First-principles data

PBEsol on r2SCAN geometries run on hexagonal niobium disilicide (NbSi2) in P6_222, hexagonal, vacancy-mediated migration of sodium, on the Si sublattice, in a pair with one Si vacancy (remark: not checked against measurements) finished: solute-vacancy binding energy (positive if they attract) = 0.70 eV